Simulation summary

At the LAK on r2SCAN geometries level, an O atom (neighbours Zn at 1.83 Å (which has 3 O), Zn at 2.00 Å (4 O), Zn at 2.01 Å (4 O), Zn at 2.18 Å (4 O); 2.49 Å from the defect) at an O vacancy (charge +1; the missing O was bonded to 4 Zn; nearest metals Zn at 2.0 Å, Zn at 2.0 Å, Zn at 2.1 Å, Zn at 2.2 Å and Zn at 2.8 Å) in non-crystalline Ga-Zn oxide of metal composition Ga:Zn = 1:5 (remark: not checked against measurements; a learned potential made the glass; it may ionize in a larger cell; this form is never the stable one in HSE06) shows an isotropic ¹⁷O hyperfine coupling of -46.8 MHz, a principal ¹⁷O hyperfine value (smallest in size) of -41.5 MHz, a principal ¹⁷O hyperfine value (middle in size) of -41.6 MHz and a principal ¹⁷O hyperfine value (largest in size) of -57.2 MHz.

According to DD-RSH-CAM, Cr on B's site in cubic BAs (F-43m) (remark: less sure for a partly filled d or f shell; this method missed its lab check) has a transition level above valence band (+1/0) of 0.37 eV, a transition level below conduction band (+1/0) of 1.43 eV, a transition level above valence band (0/-1) of 1.22 eV and a transition level below conduction band (0/-1) of 0.57 eV.

At the r2SCAN on HSE06 geometries level, Ga on Sn's site in rutile SnO2 (P42/mnm) (charge +1, spin 1, about C2v symmetry, nucleus: O with 1 Ga at 1.98 Å and 2 Sn at 2.09 Å, 2.8 Å from the atom with the most spin, mean of 2 alike) shows a quadrupole coupling eQVzz/h of ¹⁷O of 5.54 MHz and a net spin on the atom (in its Voronoi cell) of 0.080 electrons.

At the LAK on r2SCAN geometries level, an O atom (bonded to 1 In and 2 Zn; 3.10 Å from the defect) at an O vacancy holding one H (charge -1; as H on metal; the missing O was bonded to 2 In and 1 Zn; nearest metals In at 1.4 Å, In at 2.4 Å, Zn at 2.6 Å, Ga at 3.1 Å and In at 3.7 Å) in a-InGaZnO4 (low density, 4.75 g/cc) (remark: such values missed their lab check; a learned potential made the glass; metals trap two of the electrons, and in HSE06 such forms are almost never as stable as charge +1) shows a quadrupole coupling C_Q of ¹⁷O of 4.43 MHz.